Compound; Symmetry; System; Method; Remark; Result
Hf2CuGe; -; (010) film, about 8 Å thick (on the ordered crystal's own axes), with Zn for the outermost Cu; HSE06; -; DOS within ~0.2 eV of EF 0.620 states/eV per atom
WRu3Si2; P4/mmm; -; r2SCAN; -; "unit-cell parameter a 2.864 Å; unit-cell edge length c 9.570 Å"
(10-10) hexagonal AlAu5 surface; P-62m; 17.2 Å film; HSE06; -; calculated energy gap 0.00 eV
triclinic CGeSi; P1; As substitutional on Ge (As_Ge) (site 3 of 4), 1 in 8; GFN1-xTB (tight binding); -; DOS within ~0.4 eV of EF 0.212 states/eV per atom
monoclinic CoMn2O6; C2/m; -; r²SCAN+D3(BJ); not the ground state; net magnetization 0.78 μB/atom
tetragonal La2O; P4/mmm; -; r2SCAN; -; "unit-cell parameter a 3.671 Å; unit-cell edge length c 5.136 Å; ρ 7.047 g cm⁻³; average nearest-neighbor distance 2.577 Å; closest atom–atom distance 2.568 Å"
(110) tetragonal Al5Co4Ta surface; P4/mmm; 6.0 Å film; vdW-DF-cx; doubtful: it includes the strain energy of another functional's geometry; E_surf 2.58 J m⁻²
(0001) rhombohedral Fe6Ge4Mg surface; R-3m; 13.0 Å film; r2SCAN; -; work function Φ 4.89 eV
(110) monoclinic Ag2CuIn4 surface; C2/m; 12.2 Å film; HSE06; doubtful; DOS within ~0.2 eV of EF 0.363 states/eV per atom
(010) monoclinic AlCu surface; P2_1/m; 10.0 Å film; vdW-DF-C09; -; E_surf 1.79 J m⁻²
tetragonal BiGaNi2Ti2; I-42d; -; r2SCAN; -; hole conductivity effective mass (directional harmonic mean) 0.871 mₑ
monoclinic CaGa4O7; C2/c; P substitutional on O (P_O) (site 1 of 4), 1 in 14; MS-B86bl; doubtful: the k-mesh, or the interpolation on it, may be too coarse; "M_tot per cell 0.500 μ_B; maximum atom-resolved spin moment 0.159 μ_B"
(110) triclinic CsS2SeTi surface; P-1; 13.7 Å film; HSE06; -; electron affinity χ 3.31 eV
NiB4; R-3m; N substituting for B (7-fold site), 1 in 52; r2SCAN; -; "unit-cell parameter a 2.889 Å; unit-cell edge length c 15.17 Å; atomic volume change ΔΩ/Ω0 0.524 %"
(110) cubic RhRuTiZn surface; F-43m; 10.6 Å film; LDA; -; calculated energy gap 0.00 eV
monoclinic Cd2MgS6Zn3; Pm; -; PET-OMAD-S (machine-learned potential); -; E_f -0.84 eV/atom
(110) cubic CoHfRuSc surface; F-43m; 6.7 Å film; PBEsol; doubtful; DOS within ~0.2 eV of EF 0.925 states/eV per atom
(110) tetragonal CrW2 surface; I4/mmm; 10.8 Å film; PBEsol; -; E_surf 3.45 J m⁻²
hexagonal ordered GaSe0.75S0.25; P-6m2; neutral vacant Se site (Va_Se) (site 1 of 3), 48-atom cell; HSE06+D3(BJ); -; "calculated maximum bandgap in the neighbourhood of the Fermi energy 1.028 eV; calculated energy separation between the highest filled and lowest empty states 1.028 eV"
monoclinic Hg3MgS6Zn2; Cm; Cl substitutional on S (Cl_S) (next to 2 Hg and 2 Zn), 1 in 18; PBEsol; -; energy of substitution 0.33 eV
Ta3Co4Ge2Si2; Immm; -; PET-OMat-S (machine-learned potential); -; cell volume per atom 13.5 Å³/atom
orthorhombic CuO3Sr2; Immm; Bi substitutional on Cu (Bi_Cu), 1 in 5; HSE06; doubtful: the average over energy may be far from the value at the Fermi level itself, and can even change the other way; DOS within ~0.4 eV of EF 0.103 states/eV per atom
(100) tetragonal PtRuScSn surface; I-4m2; 10.7 Å film; PBEsol; -; DOS within ~0.2 eV of EF 0.522 states/eV per atom
AuAg3; C2/m; -; HSE06; -; calculated energy gap 0.00 eV